gas-phase reaction GeCpCl3 → GeCl3 + Cp
functional: a collision-limit estimate on ωB97M-V//PBE0-D3(BJ)
remark: not checked against measurements
log10 of an upper bound on the high-pressure rate constant in s⁻¹ at 200 °C: -7.5
log10 of an upper bound on the high-pressure rate constant in s⁻¹ at 300 °C: -2.7
log10 of an upper bound on the high-pressure rate constant in s⁻¹ at 400 °C: 0.6

gas-phase EI fragmentation GaHF<sub>2</sub> + e⁻ → [GaHF]⁺ + F + 2e⁻
functional: PBE0-D3(BJ)//ωB97X-D3(BJ)
remark: not checked against measurements
thermodynamic threshold (T = 0 K): 13.26 eV

elementary step Rh(CH<sub>2</sub>CHCH<sub>2</sub>)(CO)<sub>2</sub>* → Rh(CH<sub>2</sub>CHCH)(CO)<sub>2</sub>* + H* on the Si-terminated (011) surface of MnP-type RhSi (axes b < a < c)
functional: r2SCAN+rVV10//rev-vdW-DF2
remark: this method puts whole depositions too far uphill
ΔE of reaction with adsorbates at infinite separation: -0.06 eV

alpha-quartz SiO<sub>2</sub>, Ge on the Si site neighboring C on the Si site, charge 0, atom: Ge with 4 O at 1.74 to 1.77 Å, part of the defect
functional: PBEsol ΔSCF on r2SCAN geometries
remark: such values missed their lab check
Ge 2p core-level binding energy shift relative to substitutional Ge on the Si site in charge state 0: 0.13 eV